When WSeS (tungsten sulfoselenide) (P-6m2) is calculated with DFT-r2SCAN, the powder d is 8.60 pm/V, the largest d with pump and harmonic polarised alike is 12.5 pm/V and the Miller ratio is 0.008 pm/V.